Formula & System & Theory & Shortest interfacial N-Y bond, adsorbate N to substrate Y [Å] & Shortest interfacial Sn-O bond, adsorbate Sn to substrate O [Å] & Largest change in Sn–N bond distance upon adsorption [Å] & Largest change in C–N bond distance upon adsorption [Å] & Largest change in C–H bond distance upon adsorption [Å] \\
\hline
Sn(NMe2)4 adsorbed on bare bixbyite Y2O3(111) & intact molecule, surface coverage 0.52 nm^-2 & r2SCAN+rVV10 & 2.45 & 2.10 & 0.201 & -0.021 & 0.017 \\